Simulation summary

Al2TeO6 in P-31m, -1.5% biaxial strain in the (11-20) plane / HLE16 / hole effective mass m$_h$* harmonically averaged over directions: 1.093 m₀
ScInC3N6 in Cm / vdW-DF-cx (remark: doubtful) / hole effective mass m$_h$* harmonically averaged over directions: 1.394 m₀